Crystal	Functional	Remark	log₁₀ of the desorption rate coefficient in s⁻¹ at 200 °C	log₁₀ of the desorption rate coefficient in s⁻¹ at 300 °C	log₁₀ of the desorption rate coefficient in s⁻¹ at 400 °C
Ir(CH₂CHCH₂)₃ adsorbed on the Ir(111) surface	detailed balance with unit sticking on optB88-vdW//rev-vdW-DF2	the same calculation in rev-vdW-DF2 missed its lab check on binding energies	2.9	5.5	7.3